First-principles data

Q: What does GFN1-xTB (tight binding) give for AlAs (-3% (001) biaxial strain)?
A: The energy relative to the unstrained cell is 10.40 meV/atom and the mean in-plane stress, positive in tension is -2.702 GPa.

Q: What does PBEsol give for Cu2ZnGeTe4 (I-42m) (+3% uniaxial strain along [001])?
A: The energy relative to the unstrained cell is 3.134 meV/atom and the uniaxial stress, positive in tension is 1.308 GPa.